Calculated properties

monoclinic LiFeBr2I2 [C2, No. 5] / r²SCAN / net magnetic moment 0.0 μB/atom
orthorhombic BaCoBi2 [Cmcm, No. 63], FM spin arrangement / vdW-DF-cx / net magnetic moment 0.2 μB/atom